First-principles data

Re on In's site in zinc-blende InP in F-43m (charge 0, atom: P with 1 Re at 2.30 Å and 3 In at 2.61 Å, 2.3 Å from the defect) was studied in r2SCAN ΔSCF (remark: such values missed their lab check, which had only other elements; one k-point can split like atoms by about 0.3 eV), where its P 2p core-electron binding energy shift (ΔCEBE) relative to the pristine lattice equals 0.21 eV, its P 2p initial-state CLS vs. defect-free bulk equals 0.20 eV and its final-state contribution to the P 2p core-level shift relative to the perfect crystal equals 0.01 eV.